When the reaction SiH2F* → SiH2* + F* on Si-terminated ZrSi2(021) (axes c < a < b) is calculated with RPBE//rev-vdW-DF2, the reaction barrier measured from the adsorbed reactant is 0.91 eV.

When an F atom (in F3Si; bonded to Si, and to Si of the surface) of reacted SiF4 (split into F3Si (on N and Si) and F (on Si)) on bare β-Si3N4(0001) (coverage 0.67 per nm²) is calculated with PBEsol ΔSCF on r2SCAN+rVV10 geometries (remark: its lab check passed, but had no case like this; the surface is metastable, as it has a lower form; other products may be lower), the binding energy Eb of the fluorine 1s level with respect to the vacuum level of the surface without adsorbates (calibrated to one measured line) is 694.61 eV.

We ran r2SCAN on In diffusing by the vacancy mechanism in RhAl (space group No. 221) (replacing aluminum, with an aluminum-site vacancy as its partner) (remark: not checked against measurements; activation energies built on it missed their lab check) and found that its migration energy for three-dimensional diffusion is 2.28 eV and its energy of the highest solute–vacancy exchange transition state above the lowest-energy solute–vacancy pair is 2.28 eV.

We ran LAK ΔSCF on r2SCAN geometries on a Zn atom (neighbours O at 1.89, 1.96, 1.96 and 1.99 Å; nearest metal Ga at 2.83 Å) in amorphous Ga-Zn oxide (Ga:Zn = 2:1) (defect-free, quenched sample 6) (remark: not checked against measurements; a learned potential made the glass) and found that its ΔBE(Zn 2p) relative to the Zn mean in the defect-free film is -0.14 eV.

We ran ωB97M-V/SMD//B3LYP-D4 on the second transition state in the aqueous oxidation of the Si-Si bond of Si(OH)3-Si(SiH3)2GeH3 (a cluster model of SiGe) by HO2⁻ (3 further explicit waters, etchant at 1 mol/L, multistep oxidation; at this point: Si-O forms, Si-Si breaks, O-O breaks and 2 H transfers) and found that its Wiberg bond order between the central Si and the leaving Si is 0.57, its IAO charge on the central Si atom is 1.66 e and its IAO atomic charge on the departing Si atom is -0.17 e.

We ran HSE06 on Sn-site Ga paired with O-site F in rutile SnO₂ (space group No. 136) (charge +1, spin 1/2, about Cs symmetry, nucleus: F with 2 Sn at 2.14 to 2.15 Å and 1 Ga at 2.36 Å, part of the defect, 3.17 Å from the atom with the most spin) (remark: in a test radical the isotropic part was over 25% off the all-electron value) and found that its smallest-magnitude principal value of the ¹⁹F hyperfine tensor is -1.51 MHz, its intermediate-magnitude principal value of the ¹⁹F hyperfine tensor is -5.04 MHz, its ¹⁹F principal hyperfine coupling constant (largest in magnitude) is -5.63 MHz and its AFC^core(¹⁹F) is 0.79 MHz.

We ran r2SCAN+rVV10 on a single Ir adatom at a close-packed step of V(110) (remark: this method missed its lab check on metal adatoms) and found that its adatom binding energy at the foot of the step, relative to the free atom (negative if bound) is -8.533 eV.

When the transition state of the gas-phase protolysis Al(CH3CH(CH3)O)(CH3)2 + CH3CH2OH → Al(CH3CH2O)(CH3)2 + CH3CH(CH3)OH (singlet path) is calculated with ωB97X-D3(BJ), the length of the breaking Al–O bond is 1.87 Å, the Mayer bond order of the scissile aluminum–oxygen bond is 0.67, the length of the breaking H–O bond is 1.22 Å, the Mayer bond order of the scissile hydrogen–oxygen bond is 0.46, the d(Al–O) of the forming bond is 1.88 Å and the Mayer bond order (MBO) of the Al–O bond being formed is 0.66.

When dissociation of adsorbed CH₃NCH₂ into CH₂NCH₂* and H* on Al-terminated Ni₂Al₃(101̄1) is calculated with RPBE//rev-vdW-DF2, the reaction barrier measured from the adsorbed reactant is 0.81 eV and the energy of the activated complex relative to the reactant in the gas phase is -0.95 eV.

We ran ωB97M(2) with measured sublimation enthalpies and rev-vdW-DF2's formation energy of the solid on the reaction ScCp3(g) + 3/2 [AlI3]2(g) + 6 H2(g) → Al3Sc(s) + 3 CpH(g) + 9 HI(g) (remark: the same calculation in ωB97M-V missed its lab check) and found that its change in enthalpy on reaction, ΔH, at 298 K is 11.86 eV.

When Zn-site Tc in wurtzite ZnO (space group No. 186) (charge +2, spin 1/2, about Cs symmetry, nucleus: Zn with 4 O at 1.92 to 2.10 Å, 3.04 Å from the atom with the most spin, mean of 2 alike) is calculated with PBEsol on HSE06 geometries (remark: the ground state is unsure), the ⁶⁷Zn quadrupolar coupling constant CQ is 30.5 MHz and the atomic spin population (Voronoi partitioning) is 0.003 electrons.

We ran r2SCAN+rVV10 on the reaction AlCl3(g) + NH2* → NH(AlCl2)* + HCl(g) (exchange with a surface group; the two bonds swap partners) at a surface In atom on H-passivated InN(0001), except at the reaction site (three-quarters of the surface atoms H-terminated, an adjacent In among them, A = 1.30 nm² per cell) (remark: not checked against measurements; other bonds change too; the surface rearranged as it relaxed) and found that its E(separated products) − E(separated reactants) is -0.24 eV, its reaction energy from separated reactants to adsorbed products, before desorption is -0.48 eV and its desorption energy of the volatile product is 0.24 eV.

When 2H-MoSe₂ (P63/mmc) substitutionally doped with fluorine to 6.7×10²⁰ cm⁻³ (2.08% of the selenium sites) (bulk layered crystal, periodic neutral dopants, undoped r2SCAN+rVV10 lattice, site symmetry m, no SOC) is calculated with TASK on r2SCAN+rVV10 geometries (remark: not checked against measurements; another form is close in energy, and other methods may prefer it; one dopant per cell can't show mixed charge states), the ratio of free-carrier concentration in the host bands to dopant concentration is 0.00.

When an O atom (bonded to 1 In and 2 Ga; 3.96 Å from the defect) at interstitial H (charge +1; as a hydroxyl; nearest metals Ga at 2.3 Å, Ga at 2.5 Å, In at 2.7 Å, In at 2.8 Å and Ga at 3.3 Å) in amorphous indium gallium oxide with an atomic In:Ga ratio of 1:1 is calculated with LAK on r2SCAN geometries (remark: such values missed their lab check; a learned potential made the glass; includes a lasting rearrangement of the glass), the C_Q (e²qQ/h) of ¹⁷O is 4.34 MHz.

When an O atom (bonded to 1 In and 3 Zn at 1.85 to 2.13 Å) in amorphous indium zinc oxide with an atomic In:Zn ratio of 1:3 (defect-free quenched configuration #6) is calculated with LAK on r2SCAN geometries (remark: such values missed their lab check; a learned potential made the glass), the C_Q (e²qQ/h) of ¹⁷O is 2.69 MHz.

When one impact of a neutral 50 eV Ar atom on bare TiN(100) slab (incident at 30° from the normal, on a line that passes 0.06 Å from N at the top and 1.98 Å from Ti 0.2 Å below the top, slab at 0 K, depths below the host's highest atom, negative above it) is calculated with r2SCAN molecular dynamics (remark: one trajectory, not a mean), the substrate kinetic energy Ek at 26.3 fs is 7.01 eV, the substrate kinetic energy Ek at 27.5 fs is 9.50 eV, the substrate kinetic energy Ek at 62.8 fs is 17.16 eV, the substrate kinetic energy Ek at 150.7 fs is 13.32 eV, the substrate kinetic energy Ek at 193.5 fs is 12.77 eV and the substrate kinetic energy Ek at 219.7 fs is 9.99 eV.

When H interstitial near the interface of a-SiO₂ and the (010) face of β-phase Ga₂O₃ (amorphous SiO₂ layer, 1.6 Å away from interface 2, bonded to 1 oxygen when the charge is +1 and to 1 gallium when it is -1) is calculated with HISS (remark: one site in one model; shallow levels aren't counted; its depth differs with its charge), the equilibrium charge state for EF at EV of β-Ga₂O₃ is 1 e and the preferred charge state for Fermi level at CBM (β-Ga₂O₃) is -1 e.

We ran rev-vdW-DF2 on Hf(HN(CH3)2)CpN adsorbed on Hf/N-terminated HfN(100) (remark: this method missed its lab check) and found that its E_f (vs. Hf(s), CH₄(g), NH₃(g), H₂(g)) is 4.92 eV.

We ran r2SCAN on interstitial N at the threading mixed (a+c) dislocation in AlN (space group No. 186) (b = 1/3⟨11-23⟩, line direction [0001], slip plane (11̄00), lowest-energy core found, one defect every 10.0 Å along the line) (remark: not checked against measurements) and found that its charge transition level ε(+2/+1) at the dislocation core, relative to the bulk VBM is 0.94 eV, its charge transition level ε(+1/0) at the dislocation core, relative to the bulk VBM is 1.27 eV, its charge transition level ε(0/-1) at the dislocation core, relative to the bulk VBM is 1.50 eV, its charge transition level ε(-1/-2) at the dislocation core, relative to the bulk VBM is 3.27 eV, its charge transition level ε(-2/-3) at the dislocation core, relative to the bulk VBM is 3.44 eV and its (+1/0) transition level above the bulk valence band maximum for the defect in bulk material is 1.67 eV.

When a Zn atom (bonded to 4 O; 3.42 Å from the defect) at interstitial H (charge -1; as H on metal; nearest metals Zn at 1.5 Å, Zn at 2.0 Å, Zn at 2.7 Å, Zn at 2.8 Å and Zn at 3.0 Å) in amorphous gallium zinc oxide with an atomic Ga:Zn ratio of 1:5 is calculated with LAK on r2SCAN geometries (remark: such values missed their lab check; a learned potential made the glass; usually not the lowest form at this charge; the sign means little, as η is near 1), the ⁶⁷Zn quadrupolar coupling constant C_Q is -21.2 MHz.

We ran r2SCAN molecular dynamics on the recoil ejection of Al2Cl5 from the surface of hydroxylated α-Al2O3(0001), with 15.3 bridging OH per nm², then modified (OH replaced by Cl: 15.3 per nm²) (Al₂Cl₅ given 3.395 eV along the outward surface normal as one unit, bound by 2 Al-Cl bonds, Al 1.71 Å beneath the top atom, 1.37 nm² cell, T = 0 K, one MD run, leaving fragment counted as the kicked atoms and any ligands that stayed on them, without those that detached) and found that its out-of-plane kinetic energy of the departing fragment at 266.04 fs is 1.24 eV, its out-of-plane kinetic energy of the departing fragment at 317.03 fs is 1.13 eV, its out-of-plane kinetic energy of the departing fragment at 368.03 fs is 1.07 eV, its out-of-plane kinetic energy of the departing fragment at 425.03 fs is 0.75 eV, its out-of-plane kinetic energy of the departing fragment at 497.03 fs is 0.47 eV and its out-of-plane kinetic energy of the departing fragment at 617.02 fs is 0.06 eV.

When the gas-phase dissociative ionization e⁻ + ZrH(iPr)3 → ZrH(iPr)2 + iPr⁺ + 2 e⁻ is calculated with r2SCAN-D4//ωB97X-D3(BJ) (remark: not checked against measurements), the reaction threshold energy from thermochemistry at 0 K is 9.94 eV.

When the gas-phase ion-pair formation e⁻ + Hf(NMe2)3(O2CH) → Hf(NMe2)2(O2CH)⁺ + NMe2⁻ + e⁻ is calculated with ωB97M-V//ωB97X-D3(BJ) (remark: not checked against measurements), the reaction threshold energy from thermochemistry at 0 K is 8.80 eV.

We ran rev-vdW-DF2 on CHCHN* → C₂H₂* + N* on Co/Si-terminated CoSi₂(110) (remark: not checked against measurements) and found that its reaction energy at infinite separation of the adsorbed species is 0.45 eV.

We ran PBEsol on r2SCAN geometries on an Y atom inserted into amorphous Ta₅₀N₃₂O₁₈ (relaxed from the largest voids, site-averaged) (remark: not checked against measurements; a learned potential made the glass) and found that its dissolution energy relative to bulk Y is -2.52 eV.

When a hydroxyl's O at interstitial H (charge -1; with two electrons trapped on metals) in amorphous In-Ga oxide (In:Ga = 2:1) is calculated with LAK ΔSCF on r2SCAN geometries (remark: a learned potential made the glass; most sites may ionize in a larger cell; some sites aren't minima in HSE06; some sites include a lasting rearrangement of the glass; most sites are probably less stable than at charge +1), the dispersion (1 s.d.) of oxygen 1s core-level shifts among 33 sites is 0.52 eV.

When Si(CH₃)₂(OH)–OSi(OH)₃ + HF₂⁻(aq) (Si–O cleavage, low-k SiCOH cluster model) (explicit solvation by 3 further H2O, 1 mol dm⁻³ etchant, direct mechanism involving no adduct, as an alternative to the lowest route found) is calculated with ωB97M-V/C-PCM//B3LYP-D4 (remark: this method missed its lab check), the ΔG‡(25 °C, largest rise from reactants or any earlier minimum) is 85.7 kJ mol⁻¹.

When a Ga vacancy in monoclinic Ga₂O₃ (charge +1, spin 1, on the Ga site with 4 O at a mean 1.84 Å, about C1 symmetry, nucleus: O with 1 O at 1.31 Å and 1 Ga at 2.17 Å, 6.62 Å from the atom with the most spin) is calculated with HSE06 (remark: a lower, rearranged state exists; the state is in doubt), the smallest-magnitude principal value of the ¹⁷O hyperfine tensor is 23.0 MHz, the principal component of A(¹⁷O) with the second-largest magnitude is 25.2 MHz, the ¹⁷O A-tensor eigenvalue of largest magnitude is -126 MHz and the core correction A1c to the ¹⁷O Fermi-contact hyperfine coupling is 41.8 MHz.

When substitutional Cd on the Ga site at the As-core 30° Shockley partial in GaAs (space group No. 216) (Burgers vector 1/6⟨112⟩, line along ⟨110⟩, glide plane (111), core structure: glide set, with its core atoms paired along the line, one defect per 16.0 Å of line) is calculated with HSE06 on r2SCAN geometries (remark: the same calculation in r2SCAN missed its lab check in Si; includes the potential of a charged line, which depends on the cell), the binding energy to the dislocation in charge state -1 (positive = attractive) is 0.57 eV.

We ran HSE06 on Ga-site Ru in cubic GaP (charge -1, spin 1, about C3v symmetry, nucleus: P with 1 Ru at 2.30 Å and 3 Ga at 2.33 to 2.37 Å, 2.3 Å from the atom with the most spin, mean of 3 alike) (remark: the ground state is unsure) and found that its atomic spin population (Voronoi partitioning) is 0.115 electrons, its s-orbital spin population in the atom's PAW sphere is 0.005 electrons, its l = 1 component of the spin population in the atom's PAW sphere is 0.023 electrons and its d-orbital spin population in the atom's PAW sphere is 0.012 electrons.

We ran PBEsol ΔSCF on r2SCAN+rVV10 geometries on a Br atom (bonded to 3 W of the surface; one of 2 alike) of reacted Br2 (split into 2 × Br (on W)) on bare W(110) (coverage 0.88 per nm²) (remark: not checked against measurements; other products may be lower) and found that its Br 3d5/2 XPS BE shift (ref. Br bonded to Br in Br₂ gas, adsorbate-free surface WF added) is -2.66 eV.

When the reaction O-H* + InMe3 → O-InMe2* + CH4 (first ligand exchange) on dried amorphous SiO2, with strained, exposed Si and 1.4 free OH per nm² (slab area 1.45 nm² per cell) is calculated with transition-state theory on HSE06-D3(BJ)//r2SCAN+rVV10 with a CCSD(T) cluster correction (remark: r2SCAN+rVV10 missed its lab check on barriers; one patch of a glass that a learned potential made), the log10 of the gas-surface reaction rate per available site (s⁻¹) at a reactant partial pressure of 1 Torr and 100 °C is 4.3, the log10 of the gas-surface reaction rate per available site (s⁻¹) at a reactant partial pressure of 1 Torr and 200 °C is 3.4, the log10 of the gas-surface reaction rate per available site (s⁻¹) at a reactant partial pressure of 1 Torr and 300 °C is 2.9 and the log10 of the gas-surface reaction rate per available site (s⁻¹) at a reactant partial pressure of 1 Torr and 400 °C is 2.6.